formula  case  theory  remark  minimum Ru–Ru bond length [angstrom]  longest Ru–Ru bond [angstrom]  Ru(surface)-F(adsorbate) bond distance [angstrom]
H_fcc/Ru(0001) at θ_H = 1  surface Ru atom (bonded to 9 Ru, and to F of the adsorbate; level with the adsorbate-free surface's top heavy atom) beside reacted ClF3 (split into ClF2 (on Ru) and F (on Ru)), surface coverage 0.99 nm⁻²  r2SCAN+rVV10  other products may be lower  2.56  2.72  2.01